Computed values

ZnSrBaAs2 in Cmc2_1, Ga_Zn, 1 in every 6 substituted by DFT (r2SCAN) -> lattice constant a 4.461 Å, lattice constant b 17.13 Å, lattice constant c 7.603 Å, mean distance from the doped site to its 4 nearest neighbours 2.666 Å, change in volume per atom 0.578 %
Al3Ag4 in R-3m by DFT (PBEsol) -> volume 16 Å³/atom
AlK2F6, (10-10) slab, thickness: approx. 10 Å, indexing: ordered cell by DFT (r2SCAN) -> work function 7.8 eV
(0 1 0) Ga2CuSc2 surface in C2/m, film thickness 4.1 Å by hybrid DFT (HSE06) -> calculated band gap 0.0 eV